First-principles data

Calculations on the point defect H(i)^× in Sr2TlSbO6 (space group R-3, rhombohedral) (30-atom cell) with DFT (PBEsol) yield a calculated widest band gap in the vicinity of the Fermi level of 1.072 eV and a calculated energy of the lowest unoccupied state relative to the highest occupied state of 0.000 eV. With PBE0-1/3, we obtain for the point defect Pb(Li) in LiBaBO3 (space group P2_1/c, monoclinic) (1 in 4) a calculated widest band gap in the vicinity of the Fermi level of 2.921 eV, a calculated energy of the lowest unoccupied state relative to the highest occupied state of 2.817 eV, a total magnetic moment per cell of 1 μB and a maximum site-projected spin moment of 0.142 μB. With DD-r2SCANH, we obtain for Cs2PdHgBr6 (space group I4/mmm) a calculated widest band gap in the vicinity of the Fermi level of 2.495 eV and a calculated energy of the lowest unoccupied state relative to the highest occupied state of 2.495 eV. With EV93, we obtain for the point defect Sb(i)^× in ordered InP0.8Sb0.2 (space group Cm, monoclinic) (30-atom cell) a calculated widest band gap in the vicinity of the Fermi level of 0.564 eV and a calculated energy of the lowest unoccupied state relative to the highest occupied state of 0.000 eV. With r2SCAN0, we obtain for the point defect Vac(O)^× (2-fold site) in Sr3Ta2O8 (space group R-3m, rhombohedral) (52-atom cell) (remark: doubtful) a calculated widest band gap in the vicinity of the Fermi level of 3.962 eV. With hybrid DFT (HSE06), we obtain for a 2D slab of Y2GeCl2 a calculated widest band gap in the vicinity of the Fermi level of 0.686 eV and a calculated energy of the lowest unoccupied state relative to the highest occupied state of 0.686 eV. Calculations on Tl2Pt2O7 (space group Fd-3m) with r2SCAN+SOC yield a calculated widest band gap in the vicinity of the Fermi level of 0.852 eV and a calculated energy of the lowest unoccupied state relative to the highest occupied state of 0.852 eV. With DFT (PBEsol), we obtain for ordered Sn0.0625Si0.4375Ge0.5 (space group P-42m, tetragonal) a calculated widest band gap in the vicinity of the Fermi level of 0.382 eV and a calculated energy of the lowest unoccupied state relative to the highest occupied state of 0.382 eV.